Computed values

Compound & Space group & System & Method & Result & measured \\
\hline
BiTe2 & P4/nmm & no spin & r2SCAN & ρ 8.06 g cm⁻³; cohesive energy 2.32 eV atom⁻¹; total density of states (TDOS) at E$_{F}$ 0.561 per eV per atom & - \\
Tl$_{2}$ZnI$_{4}$ & P2$_{1}$ & - & r2SCAN & ρ 5.69 g cm⁻³; decomposition energy ΔE$_{d}$ (compound minus competing phases) -11 meV atom⁻¹; cohesive energy 2.27 eV atom⁻¹ & - \\
BaCN2 & R-3c & - & r2SCAN+rVV10 & ρ 3.77 g cm⁻³; decomposition energy ΔE$_{d}$ (compound minus competing phases) 77 meV atom⁻¹; cohesive energy 5.80 eV atom⁻¹ & BaCN2 (orthorhombic, Pn21a or Pnma): density = 3.11 g/cm³ (single crystal, X-ray density, X-ray diffraction) \\
NaLi$_{3}$TiSe$_{4}$ & P$\bar{4}$3m & - & r2SCAN+rVV10 & ρ 2.95 g cm⁻³; decomposition energy ΔE$_{d}$ (compound minus competing phases) 38 meV atom⁻¹; cohesive energy 3.75 eV atom⁻¹ & - \\
θ-Al2O3 & C2/m & - & r2SCAN & ρ 3.62 g cm⁻³; decomposition energy ΔE$_{d}$ (compound minus competing phases) 20 meV atom⁻¹; cohesive energy 6.43 eV atom⁻¹ & density = 3600 kg/m³ (θ, approximate value); Al2O3 (phase not stated): cohesive energy = 3076 kJ/mol (298.15 K, enthalpy of atomisation at 298 K) \\
CuTa$_{2}$Se$_{4}$ & Pm & - & PBE & ρ 8.32 g cm⁻³; decomposition energy ΔE$_{d}$ (compound minus competing phases) 23 meV atom⁻¹; cohesive energy 5.00 eV atom⁻¹; total density of states (TDOS) at E$_{F}$ 0.36 per eV per atom & - \\
YNiSn & P$\bar{6}$2m & - & r2SCAN & ρ 7.43 g cm⁻³; decomposition energy ΔE$_{d}$ (compound minus competing phases) 25 meV atom⁻¹; cohesive energy 4.69 eV atom⁻¹; total density of states (TDOS) at E$_{F}$ 0.36 per eV per atom & - \\
chrysoberyl (beryllium aluminum oxide) & - & - & r2SCAN & ρ 3.71 g cm⁻³; decomposition energy ΔE$_{d}$ (compound minus competing phases) -16 meV atom⁻¹; cohesive energy 6.42 eV atom⁻¹ & density = 3.7 g/cm³ \\
Sm$_{2}$SiO$_{4}$Te & P2$_{1}$/c & - & r2SCAN & ρ 6.45 g cm⁻³; decomposition energy ΔE$_{d}$ (compound minus competing phases) 7 meV atom⁻¹ & Sm2SiO4Te (orthorhombic): density = 7.096 g/cm³ (single crystal, 115 K, calculated from X-ray cell) \\
HgV2O6 & C2/m & - & r2SCAN & ρ 5.53 g cm⁻³; decomposition energy ΔE$_{d}$ (compound minus competing phases) -15 meV atom⁻¹; cohesive energy 5.04 eV atom⁻¹ & - \\
K$_{2}$Zn$_{2}$AlAs$_{3}$ & P3m1 & - & r2SCAN & ρ 3.86 g cm⁻³; cohesive energy 2.72 eV atom⁻¹ & - \\
SrC4O4 & C2/c & - & r2SCAN & ρ 2.68 g cm⁻³; decomposition energy ΔE$_{d}$ (compound minus competing phases) 357 meV atom⁻¹; cohesive energy 6.08 eV atom⁻¹ & - \\
PtPbBi & F$\bar{4}$3m & - & r2SCAN+rVV10 & ρ 13.21 g cm⁻³; decomposition energy ΔE$_{d}$ (compound minus competing phases) 72 meV atom⁻¹; cohesive energy 4.10 eV atom⁻¹; total density of states (TDOS) at E$_{F}$ 0.61 per eV per atom & - \\
lithium hexafluoroarsenate & R$\bar{3}$ & - & r2SCAN+rVV10 & ρ 3.70 g cm⁻³; decomposition energy ΔE$_{d}$ (compound minus competing phases) -141 meV atom⁻¹; cohesive energy 3.88 eV atom⁻¹ & - \\
KCuP & P-6m2 & - & r2SCAN & ρ 3.28 g cm⁻³; decomposition energy ΔE$_{d}$ (compound minus competing phases) 92 meV atom⁻¹; cohesive energy 3.04 eV atom⁻¹; total density of states (TDOS) at E$_{F}$ 0.63 per eV per atom & - \\
ErGa$_{4}$ & Cmmm & - & r2SCAN & ρ 8.00 g cm⁻³; decomposition energy ΔE$_{d}$ (compound minus competing phases) 60 meV atom⁻¹; total density of states (TDOS) at E$_{F}$ 0.29 per eV per atom & - \\